crystal & symmetry & case & method & remark & workfunction [eV] \\
\hline
CrFe2 & P-3m1 & (10-10) surface, 13.7 Å film & DFT (PBEsol) & - & 4.56 \\
Ta2MoCo9 & R-3m, rhombohedral & (0001) surface, 6.1 Å film & DFT (r2SCAN) & - & 5.04 \\
AuIn4 & Ccce & (110) surface, 5.6 Å film & DFT (PBEsol) & - & 4.14 \\
LiTiO2 & P4/mmm, tetragonal & (1 1 0) surface, 8.4 Å film & DFT (PBEsol) & - & 2.45 \\
Mg2AuCd & Fm-3m, cubic & (1 1 0) surface, 7.1 Å film & DFT (PBEsol) & - & 4.09 \\
HfPtS2Te2 & Pm, monoclinic & two-dimensional (2D) nanosheet, 1 layer & RPBE & doubtful & 4.40 \\
TiVSi4 & Amm2, orthorhombic & (0 1 0) surface, 5.2 Å film & DFT (PBEsol) & - & 4.58 \\
Fe2PtNi3 & P4/mmm, tetragonal & (1 1 0) surface, 7.3 Å film & DFT (PBEsol) & - & 4.89 \\
RuNiSi4 & P4/mmm, tetragonal & (1 0 1) surface, 9.5 Å film & DFT (r2SCAN) & - & 5.12 \\
V4GaS8 & F-43m, cubic & (0 0 1) surface, 9.6 Å film & WC & - & 5.26 \\
PbSiGe2 & Cm, monoclinic & (0 1 0) surface, 8.4 Å film & DFT-LDA & - & 4.65 \\
cobalt & - & (0001) surface slab, about 10 Å thick, with Al for the outermost Co & DFT (PBE) & - & 4.00 \\
Ti2NbN3 & I4/mmm & (001) surface, 19.2 Å film & rVV10 & - & 3.45 \\
ordered Zr0.5Ti0.5Si & Pmn2_1, orthorhombic & (1 0 0) surface, 5.6 Å film & DFT (PBE) & - & 3.90 \\
HfPdSi & Pnma, orthorhombic & (0 0 1) surface, 3.8 Å film & DFT (PBEsol) & - & 3.67 \\
Ru2CoPtAl4 & P4/mmm & (110) surface, 6.3 Å film & DFT (PBEsol) & - & 4.92 \\
B2 ScRu & Pm-3m & (110) surface, 9.0 Å film & DFT (PBEsol) & - & 4.09 \\
YTiGe & P4/nmm & (100) surface, 10.0 Å film & DFT (PBEsol) & - & 3.64 \\
HfMoSi & Pnma, orthorhombic & (1 0 0) surface, 6.9 Å film & DFT (PBEsol) & - & 3.33 \\
TaPtAs2Br2 & Pm & sheet, 2 layers & DFT (PBE) & doubtful & 4.74 \\
Ti2Sn2TeS3Se4 & - & two-dimensional (2D) nanosheet & DFT (PBEsol) & doubtful & 5.73 \\
L10 CoNi & - & (1 1 0) surface, 10.3 Å film & DFT (PBEsol) & - & 4.89 \\
trigonal BaSi2 & P-3m1 & (11-20) surface, 8.1 Å film & DFT-LDA & - & 3.47 \\
HfWC & - & (11-20) surface slab, about 8 Å thick & DFT-LDA & - & 3.79 \\
Li4SrN2 & I41/amd & (110) surface, 5.3 Å film & DFT (PBEsol) & - & 2.26 \\
MoCo2B4 & - & (001) surface slab, about 12 Å thick & DFT (PBEsol) & - & 5.14 \\
chromium dioxide & - & (001) surface slab, about 7 Å thick & DFT (PBEsol) & - & 5.93 \\
B20 PtAl & P2_13, cubic & (0 0 1) surface, 7.4 Å film & DFT (PBEsol) & - & 4.54 \\
WMo2 & I4/mmm, tetragonal & (1 1 0) surface, 4.4 Å film & DFT (PBEsol) & - & 4.54 \\
CoFe & - & (001) surface slab, about 8 Å thick ({110} on the underlying cubic axes) & DFT (PBE) & - & 4.87 \\
BiSbSTe2 & - & arsenic-for-tellurium substitution (next to 3 Sb) in a sheet, 12.5% As & DFT (PBEsol) & doubtful: the k-mesh, or the interpolation on it, may be too coarse & 5.21 \\
IrCoSi2 & P2_1, monoclinic & (1 0 0) surface, 13.7 Å film & DFT (PBEsol) & - & 4.82 \\